Calculated properties

At the LDA level, hydrogen in tungsten with 10 ppm of titanium at 295°C shows a binding energy at the trapping site of 0.299 eV, a log10 of the apparent diffusion coefficient in m²/s of -8.398, a log10 of the apparent Sieverts constant in mol m⁻³ Pa^(−1/2) of -6.41 and a log10 permeability (mol/m/s/Pa^0.5) of -14.81. At the PBE level, H in W with 100 ppm Hf at 315 °C shows a binding energy at the trapping site of 0.239 eV.